First-principles data

| crystal | case | method | remark | thermochemical reaction threshold ΔE(0 K) [eV] |
|---|---|---|---|---|
| the gas-phase dissociative ionization e⁻ + HfCp2H → HfCpH + Cp⁺ + 2 e⁻ | - | r²SCAN-D4//ωB97X-D3(BJ) | not checked against measurements; a ground state's spin is unsure; a structure keeps a stray imaginary mode | 13.02 |
| the gas-phase dissociative ionization e⁻ + LaCl2(SH) → LaCl(SH) + Cl⁺ + 2 e⁻ | - | r²SCAN-D4//ωB97X-D3(BJ) | not checked against measurements | 18.33 |
| gas-phase dissociative electron attachment e⁻ + AlMe(OMe)2 → AlMe(OMe) + OCH3⁻ | - | B2GP-PLYP-D3(BJ)//ωB97X-D3(BJ) | not checked against measurements | 3.43 |
| gas-phase dissociative electron attachment e⁻ + GaMe2(iBu) → GaMe2 + iBu⁻ | - | ωB97M-V//ωB97X-D3(BJ) | not checked against measurements | 3.04 |
| electron-induced heterolytic cleavage TeO2Cl → TeO2⁺ + Cl⁻ in the gas phase | - | ωB97M-V//ωB97X-D3(BJ) | not checked against measurements | 8.39 |
| electron-induced heterolytic cleavage C2F5CN → CF3CFCN⁺ + F⁻ in the gas phase | parent molecule: pentafluoropropionitrile | ωB97M-V//ωB97X-D3(BJ) | not checked against measurements | 11.40 |
| gas-phase dissociative ionization e⁻ + CuH(acac) → Cu(acac) + H⁺ + 2 e⁻ | acac: acetylacetonato | ωB97M-V//ωB97X-D3(BJ) | not checked against measurements | 15.32 |
| HfBr2⁻ + Br dissociation channel of electron attachment to an isolated HfBr3 molecule | - | B2GP-PLYP-D3(BJ)//ωB97X-D3(BJ) | not checked against measurements | 3.13 |
| the gas-phase dissociative electron attachment e⁻ + CF3CH=CF2 → CF2CHCF2 + F⁻ | parent molecule: 1,1,3,3,3-pentafluoropropene | B2GP-PLYP-D3(BJ)//ωB97X-D3(BJ) | not checked against measurements | 1.63 |
| gas-phase electron-impact dissociative ionization B(OH2) + e⁻ → B⁺ + H2O + 2e⁻ | - | B2GP-PLYP-D3(BJ)//ωB97X-D3(BJ) | not checked against measurements; the neutral has a lower form | 8.63 |
| the gas-phase ion-pair formation e⁻ + MgI(OH) → MgI⁺ + OH⁻ + e⁻ | - | r²SCAN-D4//ωB97X-D3(BJ) | not checked against measurements | 10.33 |
| the gas-phase dissociative electron attachment e⁻ + Ga(C5Me5)Me2 → Ga(C5Me5)Me + CH3⁻ | - | r²SCAN-D4//ωB97X-D3(BJ) | not checked against measurements | 2.92 |
| gas-phase ion-pair formation e⁻ + Zn(NEt2)2 → Zn(NEt2)⁻ + NEt2⁺ (rearranged) + e⁻ | - | B2GP-PLYP-D3(BJ)//ωB97X-D3(BJ) | not checked against measurements | 6.96 |
| gas-phase electron-impact dissociative ionization e + FeBr(CO)2 → FeBr(CO)⁺ + CO + 2e | - | ωB97M-V//ωB97X-D3(BJ) | not checked against measurements; a ground state's spin is unsure | 8.77 |
| gas-phase dissociative ionization e⁻ + tBuOH → (CH3)2COH⁺ + CH3 + 2 e⁻ | parent molecule: tert-butanol | PBE0-D3(BJ)//ωB97X-D3(BJ) | - | 9.60 |
| gas-phase electron-impact dissociative ionization e + RuO2H → Ru(O)H⁺ + O + 2e | - | PBE0-D3(BJ)//ωB97X-D3(BJ) | not checked against measurements; a ground state's spin is unsure | 14.07 |
| the gas-phase dissociative ionization e⁻ + AlMe2(NiPr2) → AlMe(NiPr2)⁺ + CH3 + 2 e⁻ | - | B2GP-PLYP-D3(BJ)//ωB97X-D3(BJ) | not checked against measurements | 8.97 |
| the gas-phase ion-pair formation e⁻ + As(OH)3 → As(OH)2⁺ + OH⁻ + e⁻ | - | ωB97M-V//ωB97X-D3(BJ) | not checked against measurements | 9.64 |
| gas-phase dissociative electron attachment e⁻ + Me2NNH2 → CH3N(CH2)NH2 + H⁻ | parent molecule: 1,1-dimethylhydrazine | B2GP-PLYP-D3(BJ)//ωB97X-D3(BJ) | not checked against measurements | 3.34 |
| gas-phase dissociative ionization e⁻ + AlH(NEt2) → Al(NEt2)⁺ + H + 2 e⁻ | - | r²SCAN-D4//ωB97X-D3(BJ) | not checked against measurements | 9.34 |
| gas-phase electron-impact dissociative ionization e + TaF5(NH3) → TaF4(NH3)⁺ + F + 2e | - | ωB97M-V//ωB97X-D3(BJ) | not checked against measurements | 12.77 |
| gas-phase dissociative ionization e⁻ + SnCp(OH) → Sn(OH) + Cp⁺ + 2 e⁻ | - | B2GP-PLYP-D3(BJ)//ωB97X-D3(BJ) | not checked against measurements | 11.00 |
| the gas-phase ion-pair formation e⁻ + Co(CO)2(NO)(NCMe) → Co(CO)2(NO)⁻ + MeCN⁺ + e⁻ | NCMe: acetonitrile | ωB97M-V//ωB97X-D3(BJ) | not checked against measurements; spin-contaminated | 11.19 |
| gas-phase dissociative electron attachment e⁻ + MeCH=NH → CH2CHNH + H⁻ | parent molecule: ethanimine | B2GP-PLYP-D3(BJ)//ωB97X-D3(BJ) | not checked against measurements | 3.36 |